(001) CaFeGe2O6 surface [C2/c, no. 15], 10.4 Å film
functional: r²SCAN
EA: 2.93 eV

Heusler ScCu2Ga [Fm-3m]
functional: HISS
DOS within ~0.2 eV of E_F: 0.237 states/eV per atom
⟨v_F⟩: 7.927 10⁵ m/s

MgRu2Sn2 [P4/mbm, no. 127]
functional: r²SCAN
E_form: -0.14 eV per atom

TaNb2Si2Ge4 [P1, no. 1]
functional: PET-OMAD-S (machine-learned potential)
B_0: 157 GPa

TiNb7 [I4/mmm], Zr substituting for Nb (site 1 of 3), 1 in 28
functional: r2SCAN+SOC
substitution energy E_sub: 0.42 eV

NiPt3Ag5 [Imm2, no. 44]
functional: GGA-PBEsol
V/N: 15.4 Å³/atom

Nb2V2C3 [R3m, no. 160], substitutional boron on the carbon site (site 1 of 3), 1 in 12
functional: optB88-vdW
DOS within ~0.4 eV of E_F: 0.618 states/eV per atom

AgP2VS6, substitutional antimony on the phosphorus site in a sheet, 1 in 4
functional: GGA-PBEsol
remark: not the ground state
substitution energy E_sub: 1.47 eV

BaRu2AsP [I4mm], Ge substituting for As, 1 in 5
functional: r²SCAN
DOS within ~0.4 eV of E_F: 0.363 states/eV per atom

CuMnFe4O8 [F-43m, no. 216]
functional: GGA-PBEsol
DOS within ~0.4 eV of E_F: 0.794 states/eV per atom
spin polarisation of the electronic states near the Fermi level: -73.10 %
maximum local spin moment: 3.573 μB

Y4Sn3 [I-43d, no. 220]
functional: LDA
DOS within ~0.4 eV of E_F: 0.543 states/eV per atom

(110) LiNbOsSn surface [F-43m, no. 216], 6.7 Å film
functional: HSE
remark: doubtful: it includes the strain energy of another functional's geometry
E_surf: 2.24 J m⁻²

Sc5Fe [C2/m, no. 12]
functional: r2SCAN+rVV10
V/N: 21.4 Å³/atom

Au5Cu3Sn8 [P3m1, no. 156], substitutional lead on the tin site (site 6 of 8), 1 in 24
functional: HSE
substitution energy E_sub: 0.23 eV

(11-20) CaZnPb surface [P63mc, no. 186], 11.8 Å film
functional: LDA
DOS within ~0.2 eV of E_F: 0.205 states/eV per atom

V3N2 [R-3c], (0001) surface, 9.4 Å film
functional: GGA-PBEsol
workfunction: 5.19 eV